Relaxed structures from a DFT study of a regular Si-O bond near the interface of HfO2 on Si(001)

They can include metastable forms and reference structures, such as a clean host or a free molecule. Learned potentials proposed many of the starting structures, and made any amorphous part.

A reaction's end (H6Hf39O90Si104), relaxed in r2SCAN:
239
Lattice="10.8885 0 0 0 10.8885 0 -0.3885 -0.5417 31.6355" pbc="T T T"
H 8.567 0.976 0.182
O 1.384 9.324 0.18
O 1.181 4.14 0.271
Si 7.646 8.393 0.386
Si 0.205 10.441 0.398
Si 5.367 10.719 0.429
Si 2.403 3.076 0.542
Si 10.865 5.189 0.647
Si 7.388 3.23 0.749
Si 5.797 5.019 0.734
Si 2.433 8.188 0.711
Si 1.239 1.308 1.67
Si 9.347 9.473 1.692
Si 6.52 1.359 1.85
Si 9.289 4.029 1.911
Si 3.958 4.12 1.934
Si 6.693 6.818 1.904
Si 3.945 9.504 1.889
Si 1.14 6.738 1.975
Si 8.018 -0.011 3.1
Si 10.718 2.601 3.131
Si 2.553 0.015 3.174
Si 5.29 8.138 3.246
Si 10.631 8.146 3.206
Si 5.203 2.672 3.29
Si 2.575 5.441 3.288
Si 8.046 5.475 3.291
Si 9.355 1.306 4.539
Si 1.18 4.009 4.532
Si 1.159 9.522 4.521
Si 6.676 9.528 4.533
Si 3.869 1.318 4.631
Si 6.625 4.069 4.575
Si 3.911 6.809 4.627
Si 9.381 6.801 4.656
Si 5.293 -0.035 5.921
Si 10.7 -0.036 5.922
Si 8.003 2.691 5.905
Si 10.754 5.396 5.932
Si 2.519 8.171 5.925
Si 7.991 8.172 5.947
Si 2.518 2.694 5.957
Si 5.268 5.42 5.956
Si 1.159 1.33 7.294
Si 6.641 1.335 7.291
Si 3.898 4.056 7.314
Si 9.365 4.051 7.271
Si 1.202 6.773 7.307
Si 6.633 6.8 7.292
Si 3.912 9.504 7.275
Si 9.354 9.506 7.318
Si 2.551 -0.022 8.622
Si 8.012 5.43 8.615
Si 5.255 8.138 8.646
Si 7.99 -0.024 8.676
Si 5.275 2.69 8.66
Si 10.709 2.701 8.651
Si 2.556 5.421 8.688
Si 10.712 8.13 8.664
Si 3.886 1.324 10.01
Si 9.361 1.352 10.018
Si 1.178 4.046 10.037
Si 6.657 4.085 9.978
Si 3.934 6.779 10.04
Si 9.353 6.757 10.025
Si 1.214 9.502 9.99
Si 6.601 9.493 10.022
Si -0.13 -0.007 11.34
Si 8.016 2.752 11.348
Si 5.225 -0.034 11.382
Si 2.542 2.679 11.397
Si 5.305 5.399 11.381
Si 10.72 5.411 11.407
Si 7.944 8.09 11.363
Si 2.562 8.152 11.369
Si 6.58 1.429 12.628
Si 9.354 9.495 12.588
Si 3.937 4.035 12.728
Si 1.241 6.771 12.728
Si 1.194 1.325 12.796
Si 9.364 4.06 12.796
Si 6.623 6.73 12.81
Si 3.882 9.486 12.792
Si 7.988 0.047 13.81
Si 10.689 8.149 13.96
Si 5.271 2.696 14.136
Si 2.647 5.415 14.099
Si 5.219 8.085 14.146
Si 2.543 -0.029 14.196
Si -0.126 2.727 14.172
Si 7.996 5.371 14.209
Si 6.684 9.595 15.153
Si 9.24 1.321 15.304
Si 9.47 6.766 15.415
Si 1.121 9.419 15.432
Si 1.313 4.092 15.52
Si 3.964 1.303 15.569
Si 6.596 4.022 15.611
Si 3.923 6.725 15.644
Si 8.114 8.342 16.434
Si 10.328 10.601 16.558
Si 0.34 5.866 16.721
Si 1.984 7.62 16.665
Si 5.555 -0.016 16.752
Si 7.683 2.292 16.793
Si 2.914 2.962 16.895
Si 5.145 5.203 17.108
O 9.18 9.485 17.2
O 6.638 1.106 17.333
O 6.977 7.648 17.326
O 4.032 4.018 17.576
O 10.588 0.428 18.02
H 8.384 2.837 17.982
O 5.004 9.888 17.962
H 2.161 8.053 18.069
O -0.013 5.415 18.231
O 2.354 2.322 18.292
O 5.736 5.756 18.534
Hf 5.974 7.999 19.033
Hf 9.227 10.23 19.306
O 7.717 8.981 19.402
Hf 0.993 1.395 19.461
O 1.671 10.292 19.537
O 3.908 7.886 19.574
Hf 3.675 9.996 19.701
O 10.573 2.838 19.784
O 8.575 6.148 19.84
O 8.085 0.898 19.879
O 4.328 1.059 19.929
O 5.973 3.011 20.024
Hf 10.112 4.858 19.971
Hf 3.939 3.167 20.196
O 10.115 8.741 20.299
Hf 6.828 4.955 20.438
O 2.48 4.555 20.48
O 5.489 9.724 20.618
O 8.502 3.775 20.655
O 6.517 7.128 20.746
O 10.485 0.375 20.783
Hf 6.246 0.895 20.768
O 4.815 5.058 21.047
O 2.085 1.966 21.068
Hf 3.337 6.614 21.132
Hf 8.384 7.848 21.167
Hf 9.209 2.008 21.38
O 0.35 5.277 21.542
Hf 0.859 9.578 21.473
O 1.522 7.644 21.572
O 2.951 10.068 21.631
O 7.628 9.898 21.88
O 7.309 1.941 22.179
O 4.049 2.879 22.233
Hf 1.665 3.808 22.281
O 4.419 7.668 22.325
O 9.141 6.348 22.409
O 6.902 4.944 22.488
O 5.248 0.469 22.64
O -0.222 2.825 22.558
Hf 3.204 0.868 22.738
Hf 5.702 9.111 22.748
O 10.187 8.737 22.846
O 3.038 5.433 22.928
Hf 0.164 6.766 22.996
Hf 5.02 4.528 23.217
O 7.421 7.965 23.242
O 1.077 -0.249 23.261
O 9.224 0.774 23.396
O 2.044 2.258 23.68
Hf 8.626 9.758 23.711
Hf 7.84 6.008 24.011
Hf 0.214 1.478 24.088
Hf 6.792 1.492 24.092
O 0.868 5.041 24.056
O 1.646 7.731 24.338
O 5.996 3.252 24.398
O 6.681 10.358 24.429
O 3.313 -0.25 24.486
O 5.731 5.995 24.509
O 4.975 8.592 24.749
O 9.94 6.656 24.833
Hf 2.623 5.992 24.944
O 3.671 4.24 25.087
O 8.552 4.42 25.209
Hf 1.674 9.579 25.257
O 0.259 2.859 25.54
O 5.136 1.341 25.589
O 8.877 9.619 25.7
O 0.734 0.397 25.794
O 8.003 1.518 25.764
Hf 10.522 4.803 25.764
O 7.657 7.042 25.837
Hf 4.798 10.278 25.89
Hf 5.681 7.257 26.094
Hf 4.39 2.998 26.407
O 1.418 5.657 26.542
O 3.667 6.833 26.483
Hf 9.414 7.769 26.563
O 0.365 8.695 26.721
Hf 7.806 3.293 26.849
O 3.071 9.491 26.781
O 5.945 4.19 26.899
O 6.242 9.198 27.043
Hf 8.025 -0.131 27.305
O 2.52 2.697 27.345
Hf 0.492 1.828 27.361
O 9.784 3.386 27.356
O 9.902 5.994 27.507
O 4.513 0.329 27.937
O 9.832 0.5 27.868
O 7.113 1.705 28.021
Hf 2.341 6.666 28.111
O 6.128 6.732 28.111
O 8.911 8.898 28.206
O 1.456 0.222 28.536
O 7.835 4.33 28.744
O 3.685 5.288 28.671
Hf -0.039 9.711 28.654
O 4.744 2.954 28.775
Hf 3.145 9.934 28.805
Hf 5.864 4.892 28.889
Hf 10.099 4.63 29.02
O 1.669 8.46 28.992
O 0.54 2.977 29.092
O 6.954 -0.443 29.181
Hf 2.516 3.623 29.159
O 1.21 5.369 29.182
O 4.405 8.453 29.249
Hf 6.384 8.48 29.172
Hf 5.651 1.172 29.28
O 7.496 7.363 30.497
O 10.291 10.17 30.498
O 4.44 -0.024 30.648
O 2.784 2.437 30.748
O 5.35 4.892 30.805
H 7.138 2.386 30.886
O 9.778 5.129 30.911
H 8.443 0.22 31.153
H 2.702 6.96 31.197
O 6.104 9.036 31.587

A reaction's end (H6Hf39O90Si104), relaxed in HSE06:
239
Lattice="10.8885 0 0 0 10.8885 0 -0.3885 -0.5417 31.6355" pbc="T T T"
H 8.589 1.003 0.226
O 1.383 9.336 0.207
O 1.173 4.135 0.308
Si 7.643 8.406 0.408
Si 0.205 10.452 0.409
Si 5.374 10.731 0.452
Si 2.4 3.08 0.565
Si 10.864 5.193 0.661
Si 2.429 8.202 0.74
Si 7.392 3.236 0.788
Si 5.803 5.019 0.754
Si 1.235 1.314 1.69
Si 9.347 9.484 1.707
Si 6.522 1.363 1.879
Si 9.29 4.042 1.935
Si 3.959 4.125 1.95
Si 6.69 6.826 1.919
Si 3.944 9.518 1.909
Si 1.136 6.744 1.991
Si 8.021 -0.005 3.118
Si 10.717 2.608 3.147
Si 2.549 0.024 3.192
Si 10.626 8.152 3.218
Si 5.2 2.678 3.306
Si 2.575 5.447 3.299
Si 8.042 5.486 3.306
Si 5.287 8.145 3.259
Si 1.18 4.015 4.542
Si 1.155 9.527 4.53
Si 6.675 9.533 4.543
Si 3.865 1.326 4.646
Si 9.354 1.313 4.552
Si 6.622 4.076 4.584
Si 3.908 6.815 4.637
Si 9.377 6.81 4.67
Si 5.29 -0.031 5.927
Si 10.697 -0.032 5.93
Si 7.999 2.697 5.91
Si 10.751 5.401 5.937
Si 2.514 8.176 5.931
Si 2.514 2.701 5.967
Si 5.264 5.425 5.962
Si 7.986 8.178 5.957
Si 1.156 1.334 7.298
Si 6.637 1.34 7.294
Si 3.895 4.061 7.318
Si 9.361 4.056 7.272
Si 1.198 6.778 7.31
Si 6.629 6.804 7.295
Si 3.908 9.508 7.277
Si 9.35 9.511 7.323
Si 2.546 -0.019 8.62
Si 10.703 2.704 8.649
Si 8.008 5.433 8.613
Si 5.249 8.141 8.645
Si 7.984 -0.019 8.676
Si 5.27 2.692 8.659
Si 2.551 5.425 8.688
Si 10.707 8.133 8.664
Si 3.881 1.325 10.005
Si 9.356 1.355 10.014
Si 1.172 4.048 10.031
Si 6.653 4.088 9.973
Si 3.929 6.782 10.037
Si 9.348 6.759 10.02
Si 1.209 9.505 9.986
Si 6.595 9.496 10.017
Si -0.137 -0.006 11.331
Si 8.011 2.755 11.34
Si 5.219 -0.034 11.374
Si 2.535 2.677 11.385
Si 5.299 5.401 11.371
Si 10.714 5.412 11.399
Si 7.937 8.091 11.351
Si 2.556 8.154 11.361
Si 6.575 1.43 12.616
Si 9.346 9.495 12.574
Si 3.929 4.033 12.711
Si 1.235 6.771 12.715
Si 1.187 1.325 12.784
Si 9.358 4.061 12.786
Si 6.618 6.731 12.796
Si 3.875 9.487 12.781
Si 7.98 0.044 13.793
Si 10.68 8.148 13.943
Si 5.263 2.697 14.116
Si 2.638 5.412 14.078
Si 5.212 8.083 14.129
Si 2.534 -0.03 14.18
Si -0.133 2.726 14.156
Si 7.989 5.373 14.192
Si 6.674 9.594 15.138
Si 9.235 1.316 15.284
Si 9.462 6.769 15.397
Si 1.11 9.415 15.411
Si 3.957 1.305 15.545
Si 1.306 4.092 15.498
Si 6.586 4.024 15.585
Si 3.916 6.717 15.616
Si 8.107 8.347 16.418
Si 10.319 10.596 16.545
Si 1.976 7.61 16.631
Si 5.544 -0.013 16.732
Si 0.329 5.862 16.698
Si 7.673 2.291 16.756
Si 2.907 2.962 16.871
Si 5.136 5.202 17.087
O 9.171 9.487 17.186
O 6.628 1.111 17.295
O 6.974 7.665 17.317
O 4.024 4.017 17.541
H 8.37 2.831 17.948
O 10.587 0.415 18.008
H 2.174 8.039 18.033
O 4.995 9.905 17.952
O -0.031 5.411 18.205
O 2.341 2.314 18.258
O 5.726 5.755 18.511
Hf 5.976 7.998 19.027
Hf 9.227 10.226 19.298
Hf 0.997 1.394 19.446
O 7.722 8.971 19.405
O 1.677 10.297 19.532
O 3.909 7.896 19.569
Hf 3.682 10.003 19.701
O 10.575 2.833 19.778
O 8.084 0.887 19.885
O 4.33 1.065 19.944
O 8.581 6.14 19.852
O 5.972 3.009 20.045
Hf 10.116 4.851 19.955
Hf 3.943 3.171 20.215
O 10.111 8.747 20.302
Hf 6.832 4.951 20.448
O 2.487 4.565 20.486
O 8.508 3.77 20.645
O 5.493 9.729 20.613
O 6.52 7.116 20.729
O 10.49 0.376 20.766
Hf 6.247 0.895 20.778
O 2.091 1.98 21.052
O 4.818 5.059 21.052
Hf 3.341 6.619 21.132
Hf 8.382 7.844 21.165
Hf 9.214 2.005 21.372
O 0.344 5.274 21.535
Hf 0.857 9.578 21.467
O 1.52 7.645 21.571
O 2.945 10.074 21.624
O 7.622 9.887 21.888
O 7.321 1.928 22.19
O 4.041 2.886 22.241
Hf 1.661 3.811 22.279
O 4.424 7.673 22.32
O 9.142 6.355 22.418
O 6.903 4.939 22.495
O 5.245 0.47 22.642
O -0.22 2.819 22.552
Hf 3.197 0.867 22.734
O 10.192 8.738 22.845
Hf 5.704 9.112 22.753
O 3.04 5.443 22.928
Hf 0.162 6.767 22.993
Hf 5.017 4.535 23.221
O 7.42 7.96 23.24
O 1.086 -0.245 23.256
O 9.241 0.76 23.394
O 2.04 2.257 23.668
Hf 8.624 9.754 23.71
Hf 7.844 6.007 24.018
Hf 0.216 1.478 24.083
Hf 6.779 1.49 24.1
O 0.871 5.046 24.055
O 1.64 7.731 24.339
O 5.966 3.242 24.405
O 6.682 10.358 24.423
O 3.32 -0.256 24.483
O 5.745 5.99 24.516
O 9.94 6.647 24.836
O 4.987 8.585 24.756
Hf 2.618 5.997 24.942
O 3.673 4.253 25.081
O 8.555 4.417 25.222
Hf 1.677 9.583 25.252
O 0.259 2.855 25.54
O 5.137 1.332 25.602
O 8.872 9.609 25.7
O 0.744 0.401 25.786
O 7.992 1.514 25.767
Hf 10.525 4.799 25.767
O 7.664 7.04 25.841
Hf 4.801 10.269 25.892
Hf 5.689 7.25 26.103
Hf 4.398 3.005 26.391
O 1.422 5.657 26.541
O 3.669 6.829 26.483
Hf 9.424 7.767 26.562
O 0.363 8.708 26.717
O 3.074 9.493 26.776
Hf 7.819 3.285 26.867
O 5.955 4.17 26.914
O 6.24 9.183 27.047
Hf 8.039 -0.139 27.311
O 2.537 2.692 27.345
Hf 0.507 1.824 27.357
O 9.799 3.388 27.36
O 9.914 5.99 27.51
O 4.529 0.307 27.947
O 9.848 0.493 27.863
O 7.138 1.692 28.037
Hf 2.351 6.649 28.111
O 6.128 6.72 28.122
O 8.928 8.899 28.203
O 1.464 0.213 28.535
O 7.842 4.321 28.747
O 3.696 5.271 28.672
Hf -0.032 9.709 28.659
O 4.756 2.937 28.791
Hf 3.15 9.924 28.794
Hf 5.867 4.874 28.903
Hf 10.116 4.625 29.024
O 1.677 8.448 28.977
O 0.555 2.972 29.085
O 6.965 -0.458 29.178
Hf 2.529 3.609 29.165
O 1.227 5.354 29.184
Hf 6.381 8.472 29.177
Hf 5.666 1.155 29.283
O 4.409 8.456 29.262
O 7.488 7.38 30.52
O 10.303 10.174 30.507
O 4.467 -0.011 30.668
O 2.772 2.446 30.771
O 5.364 4.873 30.821
H 7.152 2.391 30.928
O 9.795 5.118 30.916
H 8.482 0.252 31.2
H 2.697 6.977 31.227
O 6.105 9.046 31.624

A reaction's end (H6Hf39O90Si104), relaxed in HSE06:
239
Lattice="10.8885 0 0 0 10.8885 0 -0.3885 -0.5417 31.6355" pbc="T T T"
O 1.419 9.316 0.139
H 6.385 9.181 0.23
Si 5.022 10.833 0.314
O 1.158 4.091 0.352
Si 0.26 10.44 0.413
Si 2.43 3.084 0.549
Si 8.04 8.049 0.599
Si 7.502 3.088 0.722
Si 5.901 4.873 0.723
Si 10.86 5.161 0.695
Si 2.436 8.172 0.71
H 7.084 9.085 1.23
Si 6.537 1.226 1.742
Si 1.312 1.271 1.692
Si 9.557 9.387 1.799
Si 4.039 4.046 1.939
Si 3.922 9.464 1.931
Si 9.33 3.941 1.957
Si 6.817 6.587 1.982
Si 1.201 6.686 1.992
Si 8.064 10.771 3.053
Si 2.571 -0.039 3.24
Si 10.781 2.534 3.15
Si 5.376 8.048 3.186
Si 5.278 2.559 3.258
Si 2.655 5.383 3.282
Si 10.77 8.073 3.309
Si 8.111 5.308 3.406
Si 9.38 1.228 4.518
Si 1.245 3.956 4.532
Si 6.731 9.442 4.507
Si 3.933 1.257 4.642
Si 6.657 3.934 4.625
Si 3.982 6.76 4.612
Si 1.231 9.466 4.615
Si 9.443 6.723 4.689
Si 10.717 -0.093 5.941
Si 8.055 2.588 5.935
Si 8.036 8.102 5.948
Si 5.352 10.773 5.911
Si 2.575 2.639 5.957
Si -0.068 5.327 5.951
Si 5.308 5.346 5.953
Si 2.604 8.102 5.958
Si 6.685 1.247 7.306
Si 1.197 1.279 7.286
Si 3.936 4.002 7.322
Si 9.413 3.982 7.272
Si 1.259 6.711 7.321
Si 6.674 6.731 7.286
Si 3.978 9.445 7.292
Si 9.383 9.443 7.33
Si 2.589 -0.077 8.61
Si 8.055 5.367 8.606
Si 8.024 -0.095 8.697
Si 5.315 2.626 8.652
Si 10.752 2.644 8.655
Si 2.598 5.361 8.704
Si 5.306 8.073 8.653
Si 10.754 8.07 8.661
Si 3.915 1.272 10
Si 9.395 1.3 10.017
Si 1.209 3.994 10.042
Si 6.691 4.031 9.967
Si 3.97 6.729 10.043
Si 9.386 6.702 10.015
Si 6.633 9.432 10.036
Si 1.246 9.454 9.98
Si -0.099 -0.057 11.332
Si 8.046 2.704 11.339
Si 5.248 -0.084 11.375
Si 2.572 2.624 11.389
Si 5.338 5.347 11.372
Si 10.746 5.364 11.402
Si 7.979 8.031 11.358
Si 2.59 8.108 11.36
Si 6.599 1.389 12.613
Si 9.378 9.45 12.575
Si 3.958 3.99 12.711
Si 1.259 6.736 12.716
Si 1.218 1.279 12.786
Si 9.383 4.019 12.788
Si 6.649 6.683 12.8
Si 3.9 9.446 12.785
Si 8.002 0 13.787
Si 10.708 8.115 13.951
Si 5.291 2.662 14.119
Si 2.66 5.375 14.072
Si 5.239 8.043 14.126
Si 2.559 -0.069 14.189
Si -0.107 2.686 14.151
Si 8.014 5.332 14.199
Si 6.688 9.564 15.139
Si 9.252 1.281 15.272
Si 9.473 6.746 15.399
Si 1.127 9.39 15.427
Si 3.972 1.284 15.546
Si 1.316 4.069 15.491
Si 6.601 3.998 15.595
Si 3.93 6.685 15.608
Si 8.118 8.325 16.43
Si 1.992 7.578 16.631
Si 10.326 10.575 16.554
Si 5.557 -0.03 16.73
Si 7.697 2.264 16.748
Si 0.336 5.84 16.696
Si 2.91 2.947 16.863
Si 5.14 5.184 17.09
O 9.179 9.467 17.194
O 6.655 1.082 17.289
O 6.981 7.651 17.329
O 4.025 4 17.542
H 8.406 2.794 17.936
O 10.564 0.424 18.006
H 2.197 7.993 18.035
O 4.995 9.902 17.953
O 2.311 2.315 18.239
O -0.042 5.411 18.203
O 5.709 5.758 18.512
Hf 5.954 8.022 19.018
Hf 9.194 10.26 19.301
Hf 0.966 1.426 19.444
O 7.687 9.008 19.401
O 1.652 10.329 19.53
O 3.889 7.931 19.568
Hf 3.659 10.04 19.706
O 10.541 2.863 19.768
O 8.054 0.925 19.889
O 4.306 1.104 19.928
O 8.561 6.175 19.858
Hf 10.092 4.883 19.959
O 5.945 3.047 20.055
Hf 3.916 3.214 20.218
O 10.075 8.786 20.312
O 2.46 4.609 20.477
Hf 6.807 4.986 20.459
O 8.481 3.806 20.649
O 5.464 9.771 20.622
O 6.493 7.149 20.725
O 10.46 0.413 20.761
Hf 6.216 0.938 20.782
O 2.062 2.025 21.044
O 4.789 5.103 21.056
Hf 3.309 6.665 21.134
Hf 8.347 7.882 21.171
Hf 9.181 2.04 21.374
O 0.317 5.324 21.535
Hf 0.826 9.625 21.468
O 1.49 7.692 21.57
O 2.915 10.117 21.621
O 7.598 9.929 21.884
O 7.286 1.971 22.198
O 4 2.942 22.241
Hf 1.638 3.866 22.279
O 4.399 7.713 22.32
O 9.113 6.403 22.428
O -0.25 2.877 22.535
O 6.874 4.975 22.508
O 5.202 0.523 22.636
Hf 3.155 0.918 22.729
Hf 5.673 9.16 22.753
O 3 5.5 22.926
O 10.17 8.793 22.862
Hf 0.134 6.819 22.997
O 1.046 -0.171 23.241
Hf 4.975 4.601 23.225
O 7.39 8.006 23.238
O 9.212 0.811 23.39
O 2.007 2.317 23.669
Hf 8.589 9.807 23.712
Hf 7.815 6.054 24.029
Hf 6.728 1.535 24.106
Hf 0.174 1.555 24.077
O 0.839 5.11 24.066
O 1.602 7.793 24.335
O 5.881 3.279 24.419
O 6.644 10.405 24.402
O 3.266 -0.212 24.462
O 5.725 6.04 24.522
O 9.91 6.714 24.849
O 4.957 8.626 24.755
Hf 2.581 6.072 24.96
O 3.635 4.329 25.073
O 8.53 4.476 25.245
Hf 1.589 9.653 25.23
O 0.207 2.935 25.53
O 5.093 1.355 25.596
O 8.79 9.669 25.71
O 0.679 0.485 25.778
O 7.945 1.57 25.77
Hf 10.514 4.888 25.789
O 7.635 7.095 25.845
Hf 4.716 10.302 25.884
Hf 5.67 7.307 26.113
Hf 4.386 3.062 26.346
O 3.666 6.881 26.482
O 1.409 5.762 26.57
Hf 9.384 7.832 26.576
O 0.278 8.82 26.697
O 2.964 9.566 26.736
Hf 7.815 3.332 26.878
O 5.951 4.215 26.901
O 6.168 9.228 27.061
Hf 7.962 -0.103 27.319
Hf 0.458 1.899 27.345
O 2.502 2.764 27.309
O 9.793 3.474 27.379
O 9.88 6.068 27.534
O 4.454 0.335 27.914
O 9.761 0.582 27.868
O 7.051 1.729 28.031
Hf 2.432 6.792 28.163
O 6.139 6.755 28.155
O 8.867 8.978 28.216
O 1.37 0.298 28.514
O 4.708 2.989 28.742
O 3.713 5.346 28.709
Hf -0.135 9.796 28.681
O 7.828 4.351 28.76
Hf 3.019 10.004 28.768
Hf 5.859 4.896 28.889
Hf 10.143 4.707 29.04
O 4.162 8.355 28.979
O 1.541 8.545 28.977
O 0.546 3.054 29.087
Hf 2.516 3.694 29.125
O 6.826 -0.43 29.206
Hf 5.569 1.198 29.242
O 1.239 5.453 29.189
Hf 6.205 8.504 29.208
O 4.077 0.105 30.556
O 7.398 7.546 30.633
O 10.245 10.235 30.566
O 2.777 2.558 30.744
O 5.431 4.831 30.825
H 7.38 2.25 30.888
O 9.794 5.132 30.959
H 2.737 6.961 31.208
O 5.428 9.057 31.16

A reaction's end (H6Hf39O90Si104), relaxed in r2SCAN:
239
Lattice="10.8885 0 0 0 10.8885 0 -0.3885 -0.5417 31.6355" pbc="T T T"
O 1.275 9.362 0.177
O 1.219 4.158 0.27
Si 7.669 8.399 0.385
Si 0.127 10.509 0.408
Si 5.401 10.731 0.432
Si 2.421 3.068 0.531
Si 5.894 4.886 0.734
Si 10.876 5.175 0.651
Si 2.332 8.219 0.67
Si 7.503 3.114 0.775
Si 1.247 1.315 1.676
Si 9.333 9.479 1.719
Si 3.936 9.474 1.824
Si 6.55 1.314 1.893
Si 9.337 4.005 1.946
Si 3.997 4.083 1.923
Si 6.722 6.77 1.868
Si 1.132 6.733 1.981
Si 2.571 -0.007 3.15
Si 8.021 -0.041 3.145
Si 10.754 2.59 3.164
Si 5.291 8.101 3.195
Si 10.634 8.144 3.216
Si 5.226 2.647 3.303
Si 2.602 5.428 3.263
Si 8.069 5.46 3.293
Si 1.214 4.006 4.538
Si 1.176 9.515 4.516
Si 6.663 9.485 4.529
Si 3.88 1.291 4.626
Si 9.373 1.291 4.553
Si 6.643 4.057 4.578
Si 3.927 6.794 4.612
Si 9.39 6.792 4.663
Si 5.298 -0.062 5.92
Si 10.717 -0.05 5.929
Si 8.018 2.678 5.91
Si 10.772 5.388 5.931
Si 2.534 8.156 5.915
Si 2.539 2.676 5.957
Si 5.281 5.408 5.952
Si 7.99 8.15 5.952
Si 1.173 1.319 7.297
Si 6.65 1.315 7.286
Si 3.915 4.041 7.312
Si 9.38 4.041 7.271
Si 1.217 6.764 7.306
Si 6.64 6.781 7.299
Si 3.918 9.487 7.278
Si 9.361 9.491 7.315
Si 2.56 -0.035 8.624
Si 8.024 5.415 8.618
Si 5.262 8.124 8.65
Si 8 -0.037 8.675
Si 5.288 2.674 8.658
Si 10.721 2.691 8.652
Si 2.569 5.407 8.686
Si 10.721 8.117 8.662
Si 3.896 1.312 10.01
Si 9.37 1.341 10.017
Si 1.189 4.036 10.037
Si 6.668 4.07 9.979
Si 9.363 6.746 10.025
Si 3.942 6.766 10.043
Si 1.22 9.491 9.991
Si 6.609 9.482 10.023
Si -0.123 -0.017 11.341
Si 5.235 -0.044 11.382
Si 2.552 2.668 11.397
Si 8.025 2.74 11.35
Si 5.314 5.387 11.381
Si 10.729 5.401 11.408
Si 2.569 8.142 11.369
Si 7.953 8.079 11.362
Si 6.587 1.42 12.631
Si 9.36 9.487 12.589
Si 3.944 4.025 12.729
Si 1.247 6.763 12.73
Si 1.201 1.316 12.796
Si 9.372 4.052 12.797
Si 6.631 6.72 12.809
Si 3.889 9.478 12.792
Si 7.993 0.037 13.811
Si 10.694 8.142 13.962
Si 5.277 2.689 14.138
Si 2.652 5.407 14.099
Si 5.226 8.076 14.144
Si 2.55 -0.037 14.196
Si -0.119 2.719 14.172
Si 8.003 5.362 14.21
Si 6.687 9.587 15.155
Si 9.244 1.314 15.303
Si 9.474 6.761 15.415
Si 1.125 9.414 15.433
Si 1.316 4.086 15.521
Si 3.967 1.298 15.57
Si 6.6 4.017 15.613
Si 3.928 6.719 15.643
Si 8.118 8.337 16.437
Si 10.332 10.597 16.559
Si 0.343 5.862 16.721
Si 1.988 7.614 16.663
Si 5.558 -0.021 16.753
Si 7.688 2.286 16.793
Si 2.916 2.958 16.896
Si 5.147 5.2 17.109
O 9.184 9.481 17.202
O 6.643 1.099 17.333
O 6.983 7.645 17.333
O 4.034 4.015 17.577
O 10.588 0.429 18.02
H 8.39 2.831 17.981
O 5.004 9.886 17.965
H 2.167 8.046 18.068
O -0.013 5.417 18.233
O 2.351 2.323 18.293
O 5.733 5.757 18.536
Hf 5.969 8.003 19.032
Hf 9.224 10.235 19.304
O 7.709 8.991 19.404
Hf 0.989 1.402 19.463
O 1.666 10.297 19.54
O 3.902 7.89 19.577
Hf 3.67 10.001 19.703
O 10.569 2.844 19.783
O 8.573 6.158 19.845
O 8.081 0.904 19.877
O 4.326 1.063 19.928
O 5.968 3.019 20.025
Hf 10.109 4.865 19.973
Hf 3.936 3.171 20.203
O 10.108 8.748 20.302
Hf 6.822 4.961 20.44
O 2.475 4.561 20.484
O 5.48 9.727 20.622
O 8.498 3.783 20.655
O 6.511 7.134 20.745
O 10.48 0.382 20.782
Hf 6.243 0.894 20.767
O 2.082 1.972 21.07
O 4.809 5.065 21.052
Hf 3.331 6.62 21.136
Hf 8.377 7.856 21.168
Hf 9.203 2.015 21.378
O 0.344 5.288 21.545
Hf 0.853 9.587 21.476
O 1.516 7.654 21.58
O 2.946 10.077 21.634
O 7.614 9.914 21.884
O 7.3 1.95 22.173
O 4.046 2.885 22.241
Hf 1.659 3.819 22.285
O 4.413 7.675 22.328
O 9.135 6.362 22.415
O 6.895 4.958 22.491
O 5.239 0.476 22.642
O -0.228 2.835 22.554
Hf 3.194 0.877 22.742
O 10.179 8.749 22.849
Hf 5.691 9.12 22.751
O 3.033 5.442 22.934
Hf 0.157 6.778 23.001
Hf 5.016 4.537 23.224
O 7.412 7.979 23.243
O 1.067 -0.238 23.262
O 9.215 0.783 23.39
O 2.035 2.268 23.683
Hf 8.616 9.769 23.712
Hf 7.829 6.026 24.013
Hf 0.202 1.491 24.085
Hf 6.777 1.5 24.082
O 0.863 5.056 24.06
O 1.636 7.741 24.35
O 6.009 3.268 24.402
O 6.666 10.366 24.436
O 3.296 -0.246 24.49
O 5.719 6.01 24.513
O 9.932 6.676 24.838
O 4.96 8.595 24.756
Hf 2.622 6.003 24.952
O 3.665 4.248 25.093
O 8.548 4.438 25.196
Hf 1.652 9.591 25.264
O 0.24 2.874 25.532
O 5.118 1.352 25.571
O 8.867 9.631 25.7
O 0.72 0.413 25.794
O 7.995 1.528 25.751
Hf 10.513 4.819 25.764
O 7.646 7.052 25.845
Hf 4.789 10.287 25.885
Hf 5.671 7.267 26.106
Hf 4.369 2.994 26.415
O 1.409 5.667 26.543
O 3.659 6.83 26.508
Hf 9.405 7.786 26.573
O 0.344 8.723 26.742
Hf 7.786 3.314 26.82
O 3.055 9.496 26.78
O 5.925 4.217 26.882
O 6.239 9.219 27.039
Hf 8.002 -0.103 27.29
O 2.48 2.718 27.335
O 9.764 3.391 27.346
Hf 0.467 1.843 27.356
O 9.889 6.005 27.505
O 4.489 0.352 27.925
O 9.812 0.504 27.863
O 7.083 1.737 27.994
Hf 2.309 6.674 28.124
O 6.111 6.758 28.13
O 8.876 8.907 28.22
O 1.423 0.236 28.551
O 4.699 2.967 28.703
O 7.825 4.35 28.713
Hf -0.081 9.741 28.699
O 3.662 5.33 28.752
Hf 3.121 9.951 28.783
Hf 5.848 4.896 28.863
Hf 10.062 4.629 29.016
O 1.65 8.479 29
O 0.511 2.982 29.095
O 6.943 -0.397 29.166
Hf 2.486 3.633 29.156
O 1.173 5.373 29.169
Hf 6.421 8.514 29.172
Hf 5.628 1.197 29.265
O 4.433 8.535 29.255
O 7.519 7.376 30.493
O 10.185 10.266 30.521
O 4.484 0.035 30.675
O 2.779 2.428 30.724
O 5.465 4.644 30.782
H 7.312 2.23 30.931
O 9.765 5.098 30.922
H 4.489 7.228 31.013
H 2.455 6.985 31.101
H 4.804 6.742 31.479
O 6.172 9.085 31.582
